DFT results

[r2SCAN+rVV10] bare NiSi (010) substrate (Pnma axes, b < a, c), In atom (bonded to Ni of the surface) of reacted InCl3 (split into In (on Ni) and 3 × Cl (on Si)), adsorbate coverage of 0.89 per nm² (remark: the thin slab distorts; the surface is metastable, as it has a lower form; other products may be lower): d(In–Ni_surf) = 2.56 Å, height h above the top non-H atom of the adsorbate-free slab = 2.3 Å